Simulation summary

compound  case  theory  remark  shortest bond from adsorbate O to surface Ru [Å]
atomic O adsorbed on Ru(10-15) precovered with 2.2 tmm per nm²  1.35 nm² cell, tmm: trimethylenemethane  rev-vdW-DF2  the layer rearranges into a lower form than its reference; the search may have missed a lower arrangement of the layer  1.89